| Formula | Space group | Theory | Formation energy [eV per atom] |
|---|---|---|---|
| In₂N | P3̄m1 | r2SCAN+rVV10 | 0.09 |
| BiSrO₂Cl | I4mm | r2SCAN+rVV10 | -2.26 |
| Ag15Cd8GaGe8S32 | P1 | r2SCANh | -0.47 |
| HfIn₂Se₃ | C2/m | r2SCAN+rVV10 | -0.90 |